First-principles data

Q: What does r²SCAN give for Al-site Si at the [001] symmetric tilt Σ5 (310) boundary in the L1₂ intermetallic Al3Sc (solute on the most highly compressed Al site, 1.06 nm² of boundary per solute atom) (remark: not checked against measurements)?
A: The solute segregation energy, referenced to a substitutional site in bulk Al3Sc (negative values favour segregation) is -0.55 eV.